Simulation summary

clean (100)-oriented TiN surface, surface Ti atom (bonded to 5 N, and to As of the adsorbate; 0.1 Å below the adsorbate-free surface's top heavy atom) beside intact adsorbed AsH3, coverage 0.86 per nm²
functional: r2SCAN ΔSCF on r2SCAN+rVV10 geometries
remark: its lab check passed, but had no case like this
titanium 2p3/2 core-electron binding energy shift (ΔCEBE) from the same level in the substrate: 0.03 eV
Ti 2p3/2 XPS shift due to initial-state effects, measured from the substrate's own peak: 0.09 eV
ΔBE_final(Ti 2p3/2) vs. substrate peak: -0.06 eV

bare C54-phase TiSi₂(001), surface Ti atom (bonded to 4 Si, and to O of the adsorbate; 0.2 Å above the adsorbate-free surface's top heavy atom) beside reacted O3 (split into 3 × O (on Si and Ti)), coverage 0.64 per nm²
functional: RPBE ΔSCF on r2SCAN+rVV10 geometries
remark: its lab check passed, but had no case like this; the thin slab distorts; the surface is metastable, as it has a lower form; other products may be lower
titanium 2p3/2 core-electron binding energy shift (ΔCEBE) from the same level in the substrate: 1.06 eV